DFT results

Calculations on arsenic(V) chloride (space group Pmmn) with r2SCAN + spin-orbit coupling yield a VB spin splitting of 0.00 meV, a valence-band spin-splitting strength α_v of 0.00 eV Å, a spin splitting of the conduction band of 0.00 meV and a linear spin-splitting coefficient of the conduction band of 0.00 eV Å.

Calculations on Ba3GeO5 (space group R3m) with r2SCAN + spin-orbit coupling yield a VB spin splitting of 1 meV and a spin splitting of the conduction band of 0.00 meV.

With r2SCAN + spin-orbit coupling, we obtain for K2OsCdH6 (space group P-3m1) a VB spin splitting of 0.00 meV, a valence-band spin-splitting strength α_v of 0.00 eV Å, a spin splitting of the conduction band of 0.00 meV and a linear spin-splitting coefficient of the conduction band of 0.00 eV Å.

Calculations on CsNaO (space group P4/nmm) with r2SCAN + spin-orbit coupling yield a VB spin splitting of 0.00 meV, a valence-band spin-splitting strength α_v of 0.00 eV Å, a spin splitting of the conduction band of 0.00 meV and a linear spin-splitting coefficient of the conduction band of 0.00 eV Å.